{"compound": "monolayer of In2SSe2 adopting the α-In2Se3 structure, layer sequence Se–In–S–In–Se from top to bottom", "system": "uniform polarization reversal at fixed lattice", "method": "DFT (PBEsol)", "remark": "not checked against measurements", "polarization reversal barrier [meV per 5-atom cell]": 60.30}